m-HfO$_{2}$, N in an interstitial position, net charge 0, oxygen site of coordination number 3, defect symmetry C1 by r2SCAN => length of the defect's N-O bond 1.403 Å, total spin moment m$_{spin}$ 1 Bohr magnetons